When the recoil ejection of HfS from the surface of monoclinic HfO2(-111), initially bare, with O replaced by S at 5.3 per nm² (19.02 eV recoil along the outward surface normal applied to HfS as a unit, bridging ligands included, 3 Hf-O, 2 Hf-S and 1 S-Hf surface bonds, Hf 1.44 Å beneath the topmost atom, 1.31 nm² supercell, T = 0 K, single MD trajectory) is calculated with r²SCAN molecular dynamics (remark: may be off, as the trajectory didn't conserve energy well), the potential energy change at 13.92 fs is 1.72 eV, the potential energy change at 25.35 fs is 3.31 eV, the potential energy change at 39.99 fs is 5.01 eV, the potential energy change at 56.08 fs is 6.78 eV, the potential energy change at 72.29 fs is 8.24 eV and the potential energy change at 90.06 fs is 9.61 eV.